Calculated properties

## C6H9GaF3NO (P21/c)
rVV10 results
softest optical mode frequency at q = 0 (negative if unstable): 38.83 1/cm

## C7H5Br2NO2 (P-1), -1% [001] uniaxial strain
OFR2 results
theoretical band gap Eg: 2.72 eV

## NaLiGeTeO6 (R3), +1% biaxial strain in the (0001) plane
evGW0@r2SCAN results
theoretical lowest direct bandgap: 6.591 eV

## Al2RuTi (F-43m), +2.25% (111) biaxial strain
DFT-PBEsol results
theoretical lowest direct bandgap: 0.388 eV